Q: What does a collision-limit estimate on r²SCAN-D4//PBE0-D3(BJ) give for the gas-phase reaction InMeF2 → InF2 + Me (remark: not checked against measurements)?
A: The log10 of an upper bound on the high-pressure rate constant in s⁻¹ at 200 °C is -8.9, the log10 of an upper bound on the high-pressure rate constant in s⁻¹ at 300 °C is -4.2 and the log10 of an upper bound on the high-pressure rate constant in s⁻¹ at 400 °C is -1.0.

Task: estimate the rev-vdW-DF2 result for an ordered monolayer of the thiol C12H26S (R-SH → RS* + ½ H2, R = dodecyl) on clean Co(0001) (5.44 molecules per nm², 2 per cell) (remark: this kind of calculation missed its lab check; such changes were mostly too negative).
Answer: Φ_coated − Φ_uncoated -1.77 eV